Compound & Symmetry & System & experimental value & Theory & Remark & Result \\
\hline
rutile germanium(IV) oxide & P4₂/mnm & point defect Oᵢ (q = 0), calculated in a cell of 24 atoms & undoped GeO2 (rutile, P42/mnm): band gap = 4.6 eV & LDA & - & theoretical largest spacing between adjacent energy levels near the Fermi level 1.606 eV; theoretical electronic gap between occupied and empty levels 1.606 eV \\
Hg3ZnSe2Te2 & P1 & neutral Hg vacancy (next to 1 Se and 3 Te), 32-atom cell, from the pure elements & - & LAK & doubtful: it includes the strain energy of another functional's geometry & defect formation energy 0.7 eV \\